Simulation summary

antimonselite (Sb₂Se₃) / r²SCAN+D3(BJ) / calculated smallest direct gap 1.116 eV [expt.: smallest direct gap 1.17 eV (orthorhombic, 298 K)]
LaZrBr₂ (space group R3m), -1% biaxial strain in the (0001) plane / PBE+D3(BJ) (remark: doubtful: the average over energy may be far from the value at the Fermi level itself, and can even change the other way) / density of states within about 0.2 eV of the Fermi level 1.100 states/eV per atom